Simulation summary

crystal & symmetry & case & method & remark & substitution energy [eV] \\
\hline
CdZn$_2$S$_3$ & Cm, monoclinic & Al$_{Cd}$ (site 2 of 2), 1 in 6 & hybrid DFT (HSE06) & doubtful: it includes the strain energy of another functional's geometry & 0.52 \\
IrIn$_3$ & P4$_2$/mnm, tetragonal & Al$_{In}$ (8-fold site), 1 in 24 & r2SCAN+SOC & doubtful: it includes the strain energy of another functional's geometry & -0.28 \\
Ge$_2$Se$_3$ & R$\bar{3}$m, rhombohedral & P$_{Se}$ (6-fold site), 1 in 21 & hybrid DFT (HSE06) & doubtful: it includes the strain energy of another functional's geometry & 0.46 \\
BaHf$_3$N$_4$ & P6$_3$/mmc, hexagonal & Cl$_{N}$ (3-fold site), 1 in 24 & DFT (r2SCAN) & doubtful & 1.94 \\
MgPb$_4$S$_5$ & C2/m, monoclinic & Al$_{Pb}$ (site 1 of 2), 1 in 12 & WC & doubtful: it includes the strain energy of another functional's geometry & -0.24 \\
chalcopyrite zinc tin diarsenide & - & Sc$_{Zn}$, 1 in 8 & hybrid DFT (HSE06) & - & -0.21 \\
ilmenite-type ZnSiO3 & R-3 & Bi substituting for Zn, 1 in 8 & DFT (r2SCAN) & - & 5.69 \\
CV$_2$ & P$\bar{3}$m1, trigonal & Bi$_{V}$, 1 in 18 & DFT-PBEsol & - & 4.95 \\
CaCuF$_5$ & C2/c, monoclinic & Sc$_{Ca}$, 1 in 4 & DFT (r2SCAN) & not the ground state & -3.46 \\
Cu$_6$Zn & R$\bar{3}$, rhombohedral & Hg$_{Zn}$, 1 in 4 & DFT-PBEsol & - & 0.81 \\
sillimanite (Al2SiO5) & Pnma & Cr substituting for Al (6-fold site), 1 in 8 & hybrid DFT (HSE06) & - & 2.06 \\
In$_6$TeS$_3$Se$_2$ & P3m1, trigonal & O$_{S}$ (site 2 of 3), 1 in 9 & HSE06+D3(BJ) & doubtful: it includes the strain energy of another functional's geometry & -0.45 \\
Mo$_4$Co$_4$GeSi$_3$ & C2, monoclinic & Ga$_{Si}$ (site 1 of 2), 1 in 9 & DFT-PBEsol & - & 0.93 \\
TaZn$_7$ & Fm$\bar{3}$m, cubic & Al$_{Zn}$ (next to 12 Zn), 1 in 28 & hybrid DFT (HSE06) & - & 0.10 \\
Y2IrPt3Al4 & P-4m2 & La substituting for Y, 1 in 8 & r2SCAN+D3(BJ) & - & 0.19 \\
La$_5$Ni$_2$Sb & Fmmm, orthorhombic & Si$_{Sb}$, 1 in 4 & PET-OMat-S (machine-learned potential) & - & 1.01 \\
mitrofanovite Pt$_3$Te$_4$ & - & Zr$_{Pt}$ (next to 3 Pt and 3 Te), 1 in 12 & r2SCAN+SOC & doubtful: it includes the strain energy of another functional's geometry & -1.12 \\
Zr$_2$Ti$_2$GeSi & P4mm, tetragonal & Ga$_{Si}$, 1 in 4 & hybrid DFT (HSE06) & - & 1.11 \\
Cd$_3$Hg$_2$Se$_5$ & Cm, monoclinic & Sb$_{Se}$ (site 3 of 5), 1 in 15 & DFT (LDA) & doubtful: it includes the strain energy of another functional's geometry & 2.10 \\
MgLaCuGa & F-43m & Ag substituting for Mg, 1 in 8 & DFT (LDA) & doubtful: it includes the strain energy of another functional's geometry & 0.27 \\
Ca$_2$Pd$_6$Sb & C2/m, monoclinic & Au$_{Pd}$ (10-fold site), 1 in 24 & DFT-PBEsol & - & 0.10 \\
Sr$_2$Zn$_4$In$_3$Ge & C222, orthorhombic & Tl$_{In}$ (4-fold site), 1 in 9 & DFT (r2SCAN) & - & 0.39 \\
Pb4S3Se & Pmmm & As substituting for Se, 1 in 4 & rVV10 & - & 1.62 \\
AuAgF$_6$ & P312, trigonal & Pd$_{Ag}$, 1 in 6 & MACE-MPA-0 (machine-learned potential) & - & -0.02 \\
Si$_8$C$_7$Ge & F$\bar{4}$3m, cubic & N$_{C}$ (site 2 of 2), 1 in 28 & DFT (r2SCAN) & doubtful & -0.22 \\
MgPdCuO4 & Imma & Zn substituting for Cu, 1 in 4 & PET-OMat-S (machine-learned potential) & - & -1.69 \\
GaB$_4$P$_5$ & R3m, rhombohedral & Sn$_{Ga}$, 1 in 4 & hybrid DFT (HSE06) & - & 2.82 \\
Sc$_3$RhAl$_3$Si$_2$ & P$\bar{6}$2m, hexagonal & Sn$_{Al}$, 1 in 9 & DFT-PBEsol & - & 0.85 \\
Sn$_3$As$_2$Se$_6$ & P$\bar{3}$, trigonal & Ag$_{Sn}$ (6-fold site), 1 in 9 & DFT-PBEsol & - & 0.48 \\
HfPd$_6$Al & P4/mmm, tetragonal & Sc$_{Hf}$, 1 in 4 & DFT (r2SCAN) & - & 0.14 \\
Cd6SeTe5 & P1 & Br substituting for Se, 1 in 4 & DFT-PBEsol & - & 0.53 \\
K2BeO2 & P21/c & Cl substituting for O (next to 1 Be), 1 in 16 & DFT-PBEsol & - & 2.79 \\